- isolated Mo atom on Ru(0001) precovered with 1/4 monolayer of I: r2SCAN+rVV10 (remark: the slab's magnetism may be an artefact; the added element's arrangement is assumed) minimum adatom–Ru distance at the TS of the lowest-barrier hop 2.26 Å, adatom height at the transition state of the easiest hop, relative to the clean surface's outermost atom -0.50 Å, Bader charge at the transition state for the most favourable hop 0.54 e, magnitude of the adatom's Hirshfeld magnetic moment (spin only) at the easiest hop's transition state 0.00 μB